Calculated properties

W-for-Ti substitution in amorphous TiB2, mean over sites by PBEsol on r²SCAN geometries (remark: not checked against measurements; a learned potential made the glass) → formation energy of the substitutional atom, bulk W and Ti references 1.21 eV
a shorted capacitor of polar (Pca21) Hf0.5Zr0.5O2 (001) between Mo(110) electrodes, 8 cation planes thick, ordered alloy, bcc Mo strained to fit the film, abrupt single-domain model, polarization counted from cubic fluorite, with W in place of the metal of the electrode's first plane at its top interface by RPBE on r²SCAN+rVV10 geometries (remark: not checked against measurements; such voltages were far off in lab checks, mostly with the wrong sign) → internal bias voltage at zero displacement field (top minus bottom electron barrier height) 0.16 V
vacuum-separated Hf0.5Zr0.5O2 (-111) slab containing 6 cation layers and constructed from the monoclinic structure (space group P21/c), Hf and Zr in alternate planes, with 2 H2O taken up on each face, doped with 1 Ti for Hf per 44 Å² cell, dopants in the second cation layer at the face with the higher vacuum level before doping by r²SCAN+rVV10 (remark: not checked against measurements; sensitive to the arrangement of H) → mean change on doping in the bond vectors of cation layer 1, counted from the face with the higher vacuum level before doping 0.04 Å, mean change on doping in the bond vectors of cation layer 2, counted from the face with the higher vacuum level before doping 0.08 Å, mean change on doping in the bond vectors of cation layer 3, counted from the face with the higher vacuum level before doping 0.03 Å, mean change on doping in the bond vectors of cation layer 4, counted from the face with the higher vacuum level before doping 0.01 Å, mean change on doping in the bond vectors of cation layer 5, counted from the face with the higher vacuum level before doping 0.00 Å, mean change on doping in the bond vectors of cation layer 6, counted from the face with the higher vacuum level before doping 0.01 Å
MoOCl3* dissociation to MoOCl2* + Cl* on C2H5/Mo(110) with 3.6 C2H5 species/nm², 1.12 nm² cell by rev-vdW-DF2 (remark: this method missed its lab check on clean surfaces' barriers; the layer rearranges into a higher form than its reference, and a lower one may exist; further bonds break past the saddle) → transition-state energy relative to the gas-phase reactant -4.29 eV, TS energy shift, covered minus clean surface, gas-referenced 0.87 eV
α-Al2O3 (space group R-3c, rhombohedral), Ga–O complex (Ga_Al–O_i), charge +1, C1 symmetry, local vibrational mode: the only one, mainly a stretch of O-O by PBEsol at r²SCAN's lattice (remark: its lab check passed, but had no case like this) → vibrational frequency in the harmonic approximation 1111 cm^-1
zinc blende AlN with B on 8.33% of the cation sites and La on 8.33% of the cation sites, stress-free, one quasi-random Al40B4La4N48 cell by PBEsol (remark: not checked against measurements) → ΔE vs. wurtzite (B4) 48.9 meV per formula unit
a-In–Ga–Zn–O with cation ratio In:Ga:Zn = 1:3:2, In atom (bonded to 5 O; to 6 O without the defect; 3.57 Å from the defect) at an O vacancy (charge +2; the missing O was bonded to 3 Ga; nearest metals Ga at 1.9 Å, Ga at 2.1 Å, Ga at 2.4 Å, Ga at 3.3 Å and Ga at 3.3 Å) by LAK on r²SCAN geometries (remark: such values missed their lab check, which had only other elements; a learned potential made the glass; includes a lasting rearrangement of the glass) → ¹¹⁵In quadrupole coupling C_Q (eQV_zz/h) -280 MHz
cubic Al1 Sc1 (space group Pm-3m, cubic), bound B–vacancy pair, with the vacancy on the Al site,, B next to 8 Sc and 6 Al, including the vacancy's formation, B taken from α-rhombohedral B, removed Al referred to the pure element by r2SCAN (remark: not checked against measurements) → solution energy E_sol excluding zero-point energy 1.74 eV
amorphous HfO2 with 6.7 F/nm², etch step *HfF4 + HF(g) → *HfF4-F + H (on 1 O), where F is shared with Hf (HF splitting its H-F bond), at a site where one Hf atom starts bonded to O at 1.96, O at 2.03, O at 2.03, F at 2.16, F at 2.18, F at 2.25, F at 2.43 Å, 1.19 nm² cell by HSE06-D3(BJ)//r²SCAN+rVV10 (remark: not checked against measurements; a barrierless path may exist; a higher saddle may lie on the way; one patch of a glass that a learned potential made; one site of one small amorphous model; the saddle covers only a later part of the step; the surface is metastable, as it has a lower form) → energy barrier from the adsorbed state 0.38 eV, saddle-point energy relative to the separated reactants -0.69 eV
InAl3As4 (space group P-43m), La on Al's site, an ordered alloy by DD-RSH-CAM (remark: a charge may not be stable) → highest stable charge q 1 e, lowest stable defect charge state 0.00 e
hydroxylated bixbyite Y2O3(111) surface with 3.1 bridging OH groups per nm², surface O atom (bonded to H and 3 Y; 0.6 Å below the adsorbate-free surface's top heavy atom) beside reacted hexafluoroacetylacetone (enol) (split into C5HF6O2 (on Y) and H (on O)), coverage 0.52 per nm² by HSE06 ΔSCF on r²SCAN+rVV10 geometries (remark: its lab check passed, but had no case like this; other products may be lower) → BE(O 1s) relative to E_vac of the surface prior to adsorption (single-line experimental calibration) 535.59 eV, O 1s CLS relative to the substrate component 2.78 eV
hexagonal Al1 N1 (space group P63mc, hexagonal), (01-12)-oriented surface, wurtzite structure, 18.3 Å slab, with a stepped cut in a cell of 6.21 × 7.96 Å at 67°, on one of the slab's two faces, for the Al atom 1.31 Å below the outermost atom by r2SCAN (remark: may depend on the slab's thickness) → Bader charge 2.39 e, closest Al-N contact 1.991 Å
the aqueous cleavage of the Ge-O bond of GeH(SiH3)2-OH (a cluster model of SiGe) by HCl, 3 further explicit waters, etchant at 1 mol/L, its parts already together, associative path by ωB97M-V/SMD//B3LYP-D4 (remark: this method missed its lab check) → ΔG‡(25 °C, largest rise from reactants or any earlier minimum) 15.8 kJ/mol, log10 of the pseudo-first-order Eyring rate constant per bond in s⁻¹ at 25 °C and 1 mol/L preassociated etchant 10.0
gaseous HfF4(NCMe), name: (acetonitrile)tetrafluorohafnium by binary-encounter-Bethe (BEB) theory on Hartree-Fock orbitals with an ωB97M-V threshold (remark: not checked against measurements; its ionization threshold is unsure) → 15 eV total electron ionisation (EI) cross-section 0.154 Å²
otherwise H-covered diamond(110), reaction H(g) + Cl* → HCl(g) (abstraction by a radical) at a surface C atom, a neighbouring C bears H, 1.07 nm² cell by ωB97M-V//r²SCAN+rVV10 (remark: r2SCAN+rVV10 missed its lab check on barriers; no saddle was found) → overall reaction barrier, maximum energy rise from any state to a subsequent state, including product desorption 0.22 eV
hafnon (HfSiO4), Pt_i migration, path: the lowest for long-range travel along one line, charge 0 by HSE06 (remark: not checked against measurements) → E_mig 0.76 eV, activation volume for migration (positive when the barrier increases with pressure) 1.8 Å^3, strain derivative of the migration barrier for biaxial strain in the (001) plane (tensile positive) -67 meV/%, minimum strain derivative of the migration barrier over orientations, uniaxial stress along [100] (tensile strain positive) -39 meV/%, highest change in migration barrier per unit tensile strain over all orientations, uniaxial stress along [100] -25 meV/%
Hf1 O4 Zr1 (space group Pc, monoclinic), Ga–W complex (GaHf–WHf), polar orthorhombic phase, Hf and Zr in alternate (001) planes, charge -2, spin 3/2, about C1 symmetry, nucleus: O with 1 Zr at 2.11 Å, 1 Hf at 2.12 Å and 1 W at 2.12 Å, 2.12 Å from the atom with the most spin by r²SCAN on HSE06 geometries → integrated spin magnetization in the atom's Voronoi volume 0.092 electrons
4H-SiC, complex formed by Si-site vanadium and a vacant C site, 4H polytype, charge -2, spin 1/2, on the hexagonal site of C and the quasi-cubic site of Si, about Cs symmetry, nucleus: C with 4 Si at 1.88 to 1.91 Å, 2.85 Å from the atom with the most spin by HSE06 → smallest-magnitude principal component of the carbon-13 HFC tensor -12.1 MHz, ¹³C hyperfine tensor eigenvalue with the second-largest absolute value -12.4 MHz, ¹³C hyperfine tensor eigenvalue with the largest absolute value -14.6 MHz, core spin-polarisation contribution to the ¹³C Fermi contact term 0.94 MHz
hydroxylated monoclinic ZrO2(-111), with 4.5 bridging OH per nm², N atom (bonded to 2 C and Ti; one of 2 alike) of intact adsorbed Ti(NMe2)4, coverage 0.75 per nm² by r²SCAN on r²SCAN+rVV10 geometries (remark: a bond of the surface opens) → Bader charge on N in the ground state -1.23 e, Bader charge of N with the core hole (hole charge included) -1.18 e, core-hole-induced increase in the adsorbate's Bader electron count (overestimates CT) 0.18, initial-state ΔBE(N 1s) range across like atoms (max − min) 0.21 eV
Mg1 O1, Mg-site Ge (GeMg), net spin 0 μB at charge +2 and 1 μB at charge +1 by HSE06 + one-dimensional multiphonon theory (remark: one charge is never the lowest (negative U); from an extrapolated curve; near or past the s-wave limit, so it only shows fast capture; such values missed their lab check badly, and real capture can be far faster) → direct NMP electron capture cross section, 300 K, charge state +2 5.4e-12 cm², direct NMP electron capture cross section, 150 K, charge state +2 1.1e-11 cm², direct NMP electron capture cross section, 450 K, charge state +2 3.4e-12 cm², electron trapping coefficient at room temperature via direct multiphonon emission, trap charge state +2 prior to capture 0.00011 cm³/s, E_a of the electron capture cross section around 300 K, defect initially in charge state +2 -0.03 eV
β-Si3N4(10-10), initially bare, with 2 N replaced by 3 O at 6.0 per nm², recoil ejection of SiO3 from the surface, kick along the outward normal to the group SiO3 as a whole with ligands that it shared with its neighbours, which has 1 Si-O and 3 O-Si bonds to the surface and whose Si lies 2.42 Å below the highest atom, 1.32 nm² cell at 0 K, one trajectory after a recoil of 29.67 eV, the departing fragment being the kicked atoms with any ligands that hung on them, less any that have broken away by r²SCAN molecular dynamics → normal-component kinetic energy of the leaving fragment at 6.35 fs 25.30 eV, normal-component kinetic energy of the leaving fragment at 13.17 fs 19.37 eV, normal-component kinetic energy of the leaving fragment at 20.13 fs 14.78 eV, normal-component kinetic energy of the leaving fragment at 29.11 fs 10.78 eV, normal-component kinetic energy of the leaving fragment at 39.53 fs 7.26 eV, normal-component kinetic energy of the leaving fragment at 53.08 fs 3.64 eV
bare Cu(111), Al atom (bonded to O and 2 C, and to 2 Cu of the surface) of intact adsorbed AlMe2(OiPr), coverage 0.67 per nm² by r²SCAN ΔSCF on r²SCAN+rVV10 geometries (remark: not checked against measurements) → core-level Al 2p3/2 binding-energy shift (relative to Al bonded to O and 2 C in gaseous AlMe2(OiPr), after adding the adsorbate-free surface's work function) -2.29 eV, initial-state part of the Al 2p3/2 shift (relative to Al bonded to O and 2 C in gaseous AlMe2(OiPr), after adding the adsorbate-free surface's work function) 0.47 eV, final-state (screening) part of the Al 2p3/2 shift (relative to Al bonded to O and 2 C in gaseous AlMe2(OiPr), after adding the adsorbate-free surface's work function) -2.76 eV
the reaction SiI3CH3* → SiI2CH3* + I* on Si-terminated HfSi(210) (axes b < c < a) by rev-vdW-DF2 (remark: not checked against measurements; an adsorbate has partly split) → ΔE of reaction with adsorbates at infinite separation -0.92 eV
(2×1) Si0.5Ge0.5(100) with one hydrogen atom chemisorbed on each atom of the surface dimers, etch step (*Ge)(*Si)GeH2 + H(g) → (*Ge)GeH3 + *Si• (H• breaking the Ge-Si back bond, from the Ge side; once the site has reacted with 1 H2), at a site with one Ge that starts bonded to H at 1.53, H at 1.54, Si at 2.39 and Ge at 2.43 Å, whose 2.39 Å bond breaks, 1.22 nm² cell by r²SCAN+rVV10 (remark: one random arrangement of the alloy) → product Ge-H bond length (new bond) 1.54 Å